DFT results

With r²SCAN, we obtain for Ca2Pt3Al9 (space group No. 63) an ε2 at 3 eV excluding the intraband (Drude) term of 23 and an ε2 at 5 eV excluding the intraband (Drude) term of 7.2.